{"compound": "CH3CH(CH3)CHC(CH3)CH3* → CH3C(CH3)CHC(CH3)CH3* + H* on Ru(10-11)", "method": "r²SCAN+rVV10//rev-vdW-DF2", "remark": "the same calculation in rev-vdW-DF2 missed its lab check", "ETS − EIS, with the adsorbed reactant as initial state [eV]": 0.16, "apparent activation energy relative to the gas-phase reactant [eV]": -1.71}
{"compound": "bond scission in adsorbed SiCl3OCH(CH3)2 yielding SiCl2OCH(CH3)2* + Cl* on the Si/Ti-terminated (131) plane of the C54 polymorph of TiSi2 (Miller indices for a < b < c)", "method": "r²SCAN+rVV10//rev-vdW-DF2", "remark": "the same calculation in rev-vdW-DF2 missed its lab check", "ETS − EIS, with the adsorbed reactant as initial state [eV]": 0.21, "apparent activation energy relative to the gas-phase reactant [eV]": -1.06}
{"compound": "the reaction CH3CH2CH2CH3* → CH3CH2CH2CH2* + H* on Ir(111)", "method": "r²SCAN+rVV10//rev-vdW-DF2", "remark": "the same calculation in rev-vdW-DF2 missed its lab check", "ETS − EIS, with the adsorbed reactant as initial state [eV]": 0.53, "apparent activation energy relative to the gas-phase reactant [eV]": -0.17}
{"compound": "elementary step Al(CH3)Br2* + * → AlBr2* + CH3* on Mo(111)", "method": "optB88-vdW//rev-vdW-DF2", "remark": "the same calculation in rev-vdW-DF2 missed its lab check", "ETS − EIS, with the adsorbed reactant as initial state [eV]": 0.57, "apparent activation energy relative to the gas-phase reactant [eV]": -3.04}
{"compound": "AlH(N(CH3)2)* → AlH* + N(CH3)2* on Al/Rh-terminated RhAl(110)", "method": "optB88-vdW//rev-vdW-DF2", "remark": "the same calculation in rev-vdW-DF2 missed its lab check", "ETS − EIS, with the adsorbed reactant as initial state [eV]": 0.90}
{"compound": "the reaction CF3CHO* → CF3CO* + H* on Rh(211)", "method": "RPBE//rev-vdW-DF2", "ETS − EIS, with the adsorbed reactant as initial state [eV]": 0.29, "apparent activation energy relative to the gas-phase reactant [eV]": -0.42}
{"compound": "bond-scission step SiCl3N(C(CH3)(NCH(CH3)2))(CH(CH3)2)(ad) → Cl(ad) + SiCl2N(C(CH3)(NCH(CH3)2))(CH(CH3)2)(ad) on the Si-terminated (111) facet of CoSi2", "method": "RPBE//rev-vdW-DF2", "remark": "a lower, chelated state may have been missed; the reactant is unbound in this method, so this means little", "ETS − EIS, with the adsorbed reactant as initial state [eV]": 1.50}
{"compound": "reaction C2H4* → 2 CH2* on Si-terminated ZrSi2(021) (axes c < a < b)", "method": "rev-vdW-DF2", "remark": "this method missed its lab check", "ETS − EIS, with the adsorbed reactant as initial state [eV]": 0.70, "apparent activation energy relative to the gas-phase reactant [eV]": -0.55}
{"compound": "the reaction SiHCH3* → SiCH3* + H* on Ni-terminated δ-Ni2Si(100) (axes b < a < c)", "method": "RPBE//rev-vdW-DF2", "ETS − EIS, with the adsorbed reactant as initial state [eV]": 0.27}
{"compound": "splitting of chemisorbed SiBrCl2 into adsorbed SiBrCl and a chlorine adatom on Si-terminated MoSi2(112) with the tetragonal structure", "method": "optB88-vdW//rev-vdW-DF2", "remark": "the same calculation in rev-vdW-DF2 missed its lab check; the saddle is mainly another motion than the bond's breaking", "ETS − EIS, with the adsorbed reactant as initial state [eV]": 0.28}
{"compound": "CoH(PF2)* dissociation to Co(PF2)* + H* on the CoAl(110) surface exposing both Al and Co", "method": "RPBE//rev-vdW-DF2", "ETS − EIS, with the adsorbed reactant as initial state [eV]": 0.11}
{"compound": "Mo(NH)* dissociation to MoN* and H* on the Mo/N termination of β-Mo2N(001)", "method": "rev-vdW-DF2", "remark": "this method missed its lab check; the program warned about an electronic state", "ETS − EIS, with the adsorbed reactant as initial state [eV]": 0.90}
{"compound": "AlH3Cl(ads) → AlH3(ads) + Cl(ads) on Al-terminated θ-phase CuAl2(001)", "method": "rev-vdW-DF2", "remark": "this method missed its lab check", "ETS − EIS, with the adsorbed reactant as initial state [eV]": 0.38}
{"compound": "elementary step CNH2* → NH2* + C* on NiSi(111) with mixed Ni/Si termination", "method": "rev-vdW-DF2", "remark": "this method missed its lab check", "ETS − EIS, with the adsorbed reactant as initial state [eV]": 0.86}
{"compound": "the reaction Ti(NH3)(Cp)* → Ti(NH3)* + (Cp)* on N/Ti-terminated TiN(100)", "method": "rev-vdW-DF2", "remark": "this method missed its lab check", "ETS − EIS, with the adsorbed reactant as initial state [eV]": 1.99}
{"compound": "the reaction Ir(acac)* → Ir(CH3C(O)CHC(CH2)O)* + H* on Al/Ir-terminated IrAl(110)", "system": "acac: acetylacetonate", "method": "r²SCAN+rVV10//rev-vdW-DF2", "remark": "the same calculation in rev-vdW-DF2 missed its lab check", "ETS − EIS, with the adsorbed reactant as initial state [eV]": 0.68}
{"compound": "the reaction CH3C(C)CH* → CH3CC* + CH* on Al/Ni-terminated NiAl(110)", "method": "rev-vdW-DF2", "remark": "this method missed its lab check", "ETS − EIS, with the adsorbed reactant as initial state [eV]": 1.16}
{"compound": "the reaction AlH(CH3)2Br* → AlH(CH3)Br* + CH3* on Al-terminated Al3Ti(110)", "method": "rev-vdW-DF2", "remark": "this method missed its lab check; the saddle is mainly another motion than the bond's breaking", "ETS − EIS, with the adsorbed reactant as initial state [eV]": 0.24}